{"formula": "substitutional nitrogen impurity (N_O) in amorphous InGaZnO4", "case": "O site, original bond lengths 1.96 Å (Zn), 2.03 Å (In), 2.08 Å (In)", "xc": "HSE06 (relaxed in HSE06)", "remark": "a learned potential made the glass; not checked against measurements, and a related check on crystals missed; one site in one model", "transition level below conduction band (+1/0) [eV]": 1.42, "transition level below conduction band (0/-1) [eV]": 0.17, "transition level above valence band (+1/-1) [eV]": 1.60, "transition level above valence band (+1/0) [eV]": 0.98, "transition level above valence band (0/-1) [eV]": 2.23}